DFT results

DD-r2SCAN predicts that a substitutional arsenic dopant adjacent to a substitutional bismuth dopant in diamond-cubic Ge (Fd-3m) (lowest-energy structure taken separately for each charge) (remark: the pair may not be bound) has a relaxation volume (charge +2, Fermi level at the valence band top) of 21.5 Å³, a relaxation volume (charge +2, Fermi level at the conduction band bottom) of 37.0 Å³, a slope of the formation energy with tensile biaxial strain in the (001) plane (charge +2, Fermi level at the valence band top) of -129 meV/%, a slope of the formation energy with tensile strain under uniaxial stress along [110] (charge +2, Fermi level at the valence band top, minimum over orientations) of -65 meV/% and a slope of the formation energy with tensile strain under uniaxial stress along [110] (charge +2, Fermi level at the valence band top, maximum over orientations) of -61 meV/%.
DFT-HSE06 gives Ga on Si's site next to S on O's site in alpha-quartz SiO2 (P3221) (in its lowest form at each charge) (remark: not checked against measurements) a relaxation volume (charge 0) of 23.3 Å³.
HSEsol predicts that a lanthanum dopant on an aluminum site in sapphire (Al2O3) (lowest-energy structure taken separately for each charge) (remark: not checked against measurements) has a relaxation volume (charge +2, Fermi level at the valence band top) of 19.2 Å³ and a relaxation volume (charge +2, Fermi level at the conduction band bottom) of 35.1 Å³.
DD-r2SCAN gives a substitutional antimony dopant adjacent to a nitrogen interstitial in diamond cubic Si (lowest-energy structure taken separately for each charge) a relaxation volume (charge +1, Fermi level at the valence band top) of 17.3 Å³, a relaxation volume (charge +1, Fermi level at the conduction band bottom) of 14.6 Å³, a slope of the formation energy with tensile biaxial strain in the (001) plane (charge +1, Fermi level at the valence band top, minimum over orientations) of -217 meV/%, a slope of the formation energy with tensile biaxial strain in the (001) plane (charge +1, Fermi level at the valence band top, maximum over orientations) of 29 meV/%, a slope of the formation energy with tensile strain under uniaxial stress along [110] (charge +1, Fermi level at the valence band top, minimum over orientations) of -109 meV/% and a slope of the formation energy with tensile strain under uniaxial stress along [110] (charge +1, Fermi level at the valence band top, maximum over orientations) of 70 meV/%.
DFT-r2SCAN predicts that interstitial Na in zinc-blende GaSb (F-43m) (in the lowest form on its migration path) (remark: not checked against measurements) has a relaxation volume (charge +1, Fermi level at the valence band top) of 18.3 Å³ and a relaxation volume (charge +1, Fermi level at the conduction band bottom) of 40.9 Å³.
DFT-r2SCAN predicts that a gallium dopant on a silicon site adjacent to a carbon self-interstitial in 4H-SiC (P63mc) (lowest-energy structure taken separately for each charge) (remark: not checked against measurements) has a relaxation volume (charge +1, Fermi level at the valence band top) of 15.0 Å³, a relaxation volume (charge +1, Fermi level at the conduction band bottom) of 15.4 Å³, a slope of the formation energy with tensile biaxial strain in the (001) plane (charge +1, Fermi level at the valence band top) of -334 meV/%, a slope of the formation energy with tensile strain under uniaxial stress along [100] (charge +1, Fermi level at the valence band top, minimum over orientations) of -136 meV/% and a slope of the formation energy with tensile strain under uniaxial stress along [100] (charge +1, Fermi level at the valence band top, maximum over orientations) of -133 meV/%.
DD-r2SCAN gives an aluminum dopant on a zirconium site adjacent to a silicon dopant on a hafnium site in ordered Hf0.5Zr0.5O2 (Pc) (ordered alloy, lowest-energy configuration for each charge state) (remark: not checked against measurements) a relaxation volume (charge -1, Fermi level at the valence band top) of -6.3 Å³, a relaxation volume (charge -1, Fermi level at the conduction band bottom) of -8.5 Å³, a slope of the formation energy with tensile biaxial strain in the (001) plane (charge -1, Fermi level at the valence band top) of 121 meV/% and a slope of the formation energy with tensile strain under uniaxial stress along [100] (charge -1, Fermi level at the valence band top) of -65 meV/%.
DFT-r2SCAN gives a platinum interstitial in zincblende GaAs (F-43m) (ground-state configuration along the migration path) (remark: this method missed its lab check) a relaxation volume (charge 0) of 17.5 Å³.
DFT-r2SCAN gives a strontium dopant on a lanthanum site adjacent to a hydrogen interstitial in hexagonal La2O3 (lowest-energy structure taken separately for each charge) (remark: not checked against measurements) a relaxation volume (charge 0) of 5.2 Å³, a slope of the formation energy with tensile biaxial strain in the (001) plane (charge 0) of -97 meV/%, a slope of the formation energy with tensile strain under uniaxial stress along [100] (charge 0, minimum over orientations) of -47 meV/% and a slope of the formation energy with tensile strain under uniaxial stress along [100] (charge 0, maximum over orientations) of 0 meV/%.
DFT-r2SCAN gives Ge on Y's site next to interstitial H in cubic Y2O3 (Ia-3) (in its lowest form at each charge) (remark: not checked against measurements) a relaxation volume (charge +2, Fermi level at the valence band top) of -6.8 Å³, a relaxation volume (charge +2, Fermi level at the conduction band bottom) of 1.9 Å³, a slope of the formation energy with tensile biaxial strain in the (001) plane (charge +2, Fermi level at the valence band top, minimum over orientations) of 26 meV/%, a slope of the formation energy with tensile biaxial strain in the (001) plane (charge +2, Fermi level at the valence band top, maximum over orientations) of 95 meV/%, a slope of the formation energy with tensile strain under uniaxial stress along [110] (charge +2, Fermi level at the valence band top, minimum over orientations) of -11 meV/% and a slope of the formation energy with tensile strain under uniaxial stress along [110] (charge +2, Fermi level at the valence band top, maximum over orientations) of 47 meV/%.